First-principles data

[RPBE//r2SCAN+rVV10] Si₀.₅Ge₀.₅(100) 2×1 with a single H bonded to each dimer atom, etch step (*Ge)2(*SiH)GeH + HF(g) + H2O(g) → (*Ge)2(*SiH)GeF + H2(g) + H2O(g) (HF replacing H, with H2O as the proton's relay), 1.22 nm² cell (remark: not checked against measurements; one random arrangement of the alloy): total adsorption energy of both molecules before reaction, negative if bound = 0.04 eV, reaction energy ΔE = E(separated products) − E(separated reactants) = -0.32 eV, energy of the adsorbed products relative to the separated reactants, before desorption = -0.30 eV, ΔE_des for both gaseous products = -0.01 eV
[r2SCAN-D4/SMD//B3LYP-D4] Ge–O bond cleavage in GeF₃-OSiH₃ (a cluster model of SiGe oxide) by aqueous OH⁻, 3 further explicit waters, etchant at 1 mol/L, associative path (remark: this method missed its lab check): Gibbs free energy of the reactant complex relative to the separated reactants at 25 °C = 35.6 kJ mol⁻¹, free energy of intermediate 1 (adduct) at 25 °C with respect to the separated reactants = -121.9 kJ mol⁻¹, Gibbs energy of the Ge–O bond-forming transition state (TS2) at 25 °C measured from the reactants at infinite separation = -107.8 kJ mol⁻¹, free energy of intermediate 2 (an adduct) with respect to the isolated reactants at 25 °C = -127.3 kJ mol⁻¹, ΔG(TS3, 2 H transfers) vs. separated reactants at 25 °C = -104.3 kJ mol⁻¹, Gibbs energy of the third reaction intermediate (adduct) minus the summed Gibbs energies of the individual reactants at 25 °C = -109.7 kJ mol⁻¹